Calculated properties

According to detailed balance with unit sticking on RPBE//rev-vdW-DF2, adsorbed CH3CCCCH on Mo(110) (remark: the same calculation in rev-vdW-DF2 missed its lab check on binding energies) has a log10 of the thermal desorption rate constant k_des in s⁻¹ at 200 °C of -25.6, a log10 of the thermal desorption rate constant k_des in s⁻¹ at 300 °C of -17.9 and a log10 of the thermal desorption rate constant k_des in s⁻¹ at 400 °C of -12.4.
At the detailed balance with unit sticking on optB88-vdW//rev-vdW-DF2 level, adsorbed SiO on Ru(10-15) (remark: the same calculation in rev-vdW-DF2 missed its lab check on binding energies) shows a log10 of the thermal desorption rate constant k_des in s⁻¹ at 200 °C of -25.3, a log10 of the thermal desorption rate constant k_des in s⁻¹ at 300 °C of -18.0 and a log10 of the thermal desorption rate constant k_des in s⁻¹ at 400 °C of -12.9.
According to detailed balance with unit sticking on rev-vdW-DF2, SiBrI3 on the Si-terminated (10-12) surface of TaSi2 (remark: this method missed its lab check on binding energies; some starts fell apart, so it may be short-lived) has a log10 of the thermal desorption rate constant k_des in s⁻¹ at 200 °C of 9.9, a log10 of the thermal desorption rate constant k_des in s⁻¹ at 300 °C of 11.1 and a log10 of the thermal desorption rate constant k_des in s⁻¹ at 400 °C of 11.9.
At the detailed balance with unit sticking on r2SCAN+rVV10//rev-vdW-DF2 level, CH3CH(CH3)NCHCHNC(CH2)CH3 adsorbed on Ni/Si-terminated NiSi(111) (remark: the same calculation in rev-vdW-DF2 missed its lab check on binding energies) shows a log10 of the thermal desorption rate constant k_des in s⁻¹ at 200 °C of -28.8, a log10 of the thermal desorption rate constant k_des in s⁻¹ at 300 °C of -20.1 and a log10 of the thermal desorption rate constant k_des in s⁻¹ at 400 °C of -14.0.
According to detailed balance with unit sticking on optB88-vdW//rev-vdW-DF2, HI on Si-terminated TiSi(210) (b < c < a setting) (remark: the same calculation in rev-vdW-DF2 missed its lab check on binding energies) has a log10 of the thermal desorption rate constant k_des in s⁻¹ at 200 °C of 8.0, a log10 of the thermal desorption rate constant k_des in s⁻¹ at 300 °C of 9.2 and a log10 of the thermal desorption rate constant k_des in s⁻¹ at 400 °C of 10.0.
According to detailed balance with unit sticking on optB88-vdW//rev-vdW-DF2, Al(N(CH3)2)2Cp adsorbed on the Al/Ni-terminated NiAl(110) surface (remark: the same calculation in rev-vdW-DF2 missed its lab check on binding energies) has a log10 of the thermal desorption rate constant k_des in s⁻¹ at 200 °C of -5.9, a log10 of the thermal desorption rate constant k_des in s⁻¹ at 300 °C of -1.3 and a log10 of the thermal desorption rate constant k_des in s⁻¹ at 400 °C of 2.0.
According to detailed balance with unit sticking on rev-vdW-DF2, the SiI3N(CH3)2 adsorbate on the Si termination of hexagonal MoSi2(10-11) (remark: this method missed its lab check on binding energies) has a log10 of the thermal desorption rate constant k_des in s⁻¹ at 200 °C of 10.0, a log10 of the thermal desorption rate constant k_des in s⁻¹ at 300 °C of 11.4 and a log10 of the thermal desorption rate constant k_des in s⁻¹ at 400 °C of 12.4.
According to detailed balance with unit sticking on optB88-vdW//rev-vdW-DF2, adsorbed Al(CH3)2F on W(110) (remark: the same calculation in rev-vdW-DF2 missed its lab check on binding energies; a bond is so stretched that an adsorbate may be little more than its pieces; some starts fell apart, so it may be short-lived) has a log10 of the thermal desorption rate constant k_des in s⁻¹ at 200 °C of 0.1, a log10 of the thermal desorption rate constant k_des in s⁻¹ at 300 °C of 3.3 and a log10 of the thermal desorption rate constant k_des in s⁻¹ at 400 °C of 5.6.
According to detailed balance with unit sticking on r2SCAN+rVV10//rev-vdW-DF2, adsorbed C2H4 on Co(0001) (remark: the same calculation in rev-vdW-DF2 missed its lab check on binding energies) has a log10 of the thermal desorption rate constant k_des in s⁻¹ at 200 °C of 2.7, a log10 of the thermal desorption rate constant k_des in s⁻¹ at 300 °C of 5.1 and a log10 of the thermal desorption rate constant k_des in s⁻¹ at 400 °C of 6.7.
At the detailed balance with unit sticking on optB88-vdW//rev-vdW-DF2 level, the SiF3N(CH3)2/TiSi2(021) adsorption system (C49 phase, Si outermost layer, axes ordered a < c < b) (remark: the same calculation in rev-vdW-DF2 missed its lab check on binding energies) shows a log10 of the thermal desorption rate constant k_des in s⁻¹ at 200 °C of 11.1, a log10 of the thermal desorption rate constant k_des in s⁻¹ at 300 °C of 12.0 and a log10 of the thermal desorption rate constant k_des in s⁻¹ at 400 °C of 12.7.
According to detailed balance with unit sticking on optB88-vdW//rev-vdW-DF2, adsorbed CH3CH2CH2CH3 on Ir(111) (remark: the same calculation in rev-vdW-DF2 missed its lab check on binding energies) has a log10 of the thermal desorption rate constant k_des in s⁻¹ at 200 °C of 9.4, a log10 of the thermal desorption rate constant k_des in s⁻¹ at 300 °C of 10.5 and a log10 of the thermal desorption rate constant k_des in s⁻¹ at 400 °C of 11.2.
According to detailed balance with unit sticking on r2SCAN+rVV10//rev-vdW-DF2, Al(CH3)F2 on the Al-terminated (100) surface of RuAl (remark: the same calculation in rev-vdW-DF2 missed its lab check on binding energies) has a log10 of the thermal desorption rate constant k_des in s⁻¹ at 200 °C of -10.4, a log10 of the thermal desorption rate constant k_des in s⁻¹ at 300 °C of -5.5 and a log10 of the thermal desorption rate constant k_des in s⁻¹ at 400 °C of -2.1.
At the detailed balance with unit sticking on r2SCAN+rVV10//rev-vdW-DF2 level, adsorbed (CH3)3CNH2 on Rh(111) (remark: the same calculation in rev-vdW-DF2 missed its lab check on binding energies; the slab's lower magnetic state isn't used) shows a log10 of the thermal desorption rate constant k_des in s⁻¹ at 200 °C of 0.0, a log10 of the thermal desorption rate constant k_des in s⁻¹ at 300 °C of 3.0 and a log10 of the thermal desorption rate constant k_des in s⁻¹ at 400 °C of 5.0.
According to detailed balance with unit sticking on r2SCAN+rVV10//rev-vdW-DF2, CH3C(CH3)NCCH adsorbed on Co/Si-terminated CoSi(100) (remark: the same calculation in rev-vdW-DF2 missed its lab check on binding energies; the slab's lower magnetic state isn't used) has a log10 of the thermal desorption rate constant k_des in s⁻¹ at 200 °C of -9.8, a log10 of the thermal desorption rate constant k_des in s⁻¹ at 300 °C of -4.7 and a log10 of the thermal desorption rate constant k_des in s⁻¹ at 400 °C of -1.1.
According to detailed balance with unit sticking on rev-vdW-DF2, EtCpH adsorbed on Si-terminated CoSi2(111) (EtCpH: 1-ethylcyclopentadiene) (remark: this method missed its lab check on binding energies) has a log10 of the thermal desorption rate constant k_des in s⁻¹ at 200 °C of 7.4, a log10 of the thermal desorption rate constant k_des in s⁻¹ at 300 °C of 9.5 and a log10 of the thermal desorption rate constant k_des in s⁻¹ at 400 °C of 10.9.